Computed values

When RuCl4* → RuCl3* + Cl* on Ru(0001) precovered with 15.7 Zn/nm² (1.02 nm² cell) is calculated with harmonic transition-state theory on r²SCAN+rVV10//rev-vdW-DF2 (remark: the same calculation in rev-vdW-DF2 missed its lab check on clean surfaces' barriers; may be too fast, as any rise to the separated fragments isn't counted; may be bound too weakly, as this method favours another spin), the log10 of the forward rate constant in s⁻¹ (200 °C) is 9.4, the log10 of the forward rate constant in s⁻¹ (300 °C) is 10.2, the log10 of the forward rate constant in s⁻¹ (400 °C) is 10.7 and the log10 of the reaction probability per collision from the gas (300 °C) is 0.0.
When nitrogen on the oxygen site near the interface of a-SiO2 on a-InGaZnO4 (6.5 Å into the amorphous InGaZnO4 from interface 1, at a site bonded to 1 Ga + 1 In + 1 Zn, Fermi level at the VBM of amorphous InGaZnO4, against N2 molecules and O2 molecules) is calculated with HISS (remark: one site in one model; not checked against measurements), the formation energy (charge +2) is -0.71 eV, the formation energy (charge 0) is 4.75 eV and the formation energy (charge -1) is 7.20 eV.
We ran HSE06 on the (Zn_Si–Zn_Si) defect complex in diamond cubic silicon (Fd-3m) (in its lowest form at each charge) and found that its change in formation energy at a hydrostatic volume change of -1.5% (charge -1, Fermi level at the valence band top) is 61 meV, its change in formation energy at a hydrostatic volume change of +1.5% (charge -1, Fermi level at the valence band top) is -67 meV, its change in formation energy at -2% biaxial strain in the (001) plane in the most favourable orientation (charge -1, Fermi level at the valence band top) is -113 meV, its change in formation energy at +2% biaxial strain in the (001) plane in the most favourable orientation (charge -1, Fermi level at the valence band top) is -361 meV, its change in formation energy at -1% strain under uniaxial stress along [110] in the most favourable orientation (charge -1, Fermi level at the valence band top) is -118 meV and its change in formation energy at +1% strain under uniaxial stress along [110] in the most favourable orientation (charge -1, Fermi level at the valence band top) is -146 meV.
We ran PBEsol on r²SCAN+rVV10 geometries on (001)-oriented polar orthorhombic Hf0.5Zr0.5O2 (space group Pca2_1) between short-circuited (110)-oriented palladium electrodes (8 cation planes thick, ordered alloy, fcc Pd strained to fit the film, abrupt single-domain model, polarization counted from cubic fluorite) (remark: not checked against measurements; an electrode reconstructed) and found that its out-of-plane electric field in the film (negative if it opposes the polarization) is 2.8 MV/cm.
We ran DD-RSH-CAM on Cd_Ge in α-germanium selenide (Pnma) and found that its highest stable charge is 0.00 e.
When the band of the antisymmetric C-H stretch of CH2 bonded to C and Zn (mixed with the antisymmetric C-H stretch of CH3 bonded to C; one mode per cell) at the reacting site before the step ZnEt* → Zn* + Et* (earlier: ZnEt2 dissociates at its bond to Et) on clean Ir(111) (1.0 nm² cell) is calculated with PBEsol, the mean length of the stretching bonds is 1.105 Å.
When the reaction O-GeH3* + H2O → O-GeH2(OH)* + H2 (co-reactant's ligand exchange; following O-H* + Ge2H6 → O-GeH3* + GeH4; the grafted Ge is bonded to one O of the surface; GeH3 = germyl) on OH-terminated α-cristobalite SiO2(101) with 4.9 OH nm⁻² as single silanols (1.63 nm² cell) is calculated with r²SCAN+rVV10 (remark: this method missed its lab check on barriers), the activation barrier (from the adsorbed state) is 1.73 eV, the transition-state energy (relative to the separated reactants) is 1.00 eV and the reverse barrier (from the adsorbed products) is 1.70 eV.
When interstitial O in a non-crystalline In-Ga-Zn mixed oxide (In:Ga:Zn = 1:1:2 by moles of metal) (at a site where it rests at charge 0 as a peroxide ion, with O bonded to Ga at 1.93 Å, Zn at 2.04 Å, and O bonded to Ga at 1.89 Å, Zn at 1.97 Å, Fermi level at the conduction band minimum, against ½O2) is calculated with DD-PBE0 (remark: a learned potential made the glass; not checked against measurements, and a related check on crystals missed; one site in one model; includes a lasting rearrangement of the glass), the formation energy (charge 0) is 1.03 eV.
We ran r²SCAN+rVV10 on polar orthorhombic (Pca21) HfO2 with Ce on 6.25% of the cation sites ((001) film at +1% biaxial strain, one quasi-random Hf30Ce2O64 cell, uniform polarization reversal with oxygen crossing the cation planes, through Pbcm) and found that its volume per cation site (at the transition state) is 33.06 Å³ and its calculated band gap (at the transition state) is 2.24 eV.
When the reaction Sn-O + H2O → Sn-OH + H-O of one molecule with one Sn-O bond in amorphous phase of ZnSnO3 (at one 2.13 Å bond picked as typical, with the attacked Sn bonded to 6 O, and the leaving O to 1 Zn and 2 Sn at angles of 102° and 134° to the bond) is calculated with r²SCAN+rVV10 (remark: this method missed its lab check on reaction energies; a learned potential made the glass; other bonds change too; the search is unsure in glasses with a metal; the molecule falls apart with no barrier; the attacked bond doesn't fully break), the reaction energy (from the free gas and the empty glass, negative if favourable) is 1.12 eV.
When oxygen interstitial defect in a-Ga-Zn-O, Ga/Zn = 2/1 (at a site where it rests at charge 0 as a peroxide ion, with O bonded to Ga at 1.96 Å, Zn at 2.02 Å, and O bonded to Zn at 1.98 Å, Ga at 1.98 Å) is calculated with HISS (remark: a learned potential made the glass; not checked against measurements, and a related check on crystals missed; a single hole may be bound too weakly; one site in one model; includes a lasting rearrangement of the glass), the effective correlation energy U is -1.38 eV.
When gaseous RuCl2I2 is calculated with PBE0-D3(BJ)//ωB97X-D3(BJ) (remark: a ground state's spin is unsure), the energy of the triplet relative to the singlet is 5.8 kJ/mol and the energy of the quintet relative to the singlet is 12.2 kJ/mol.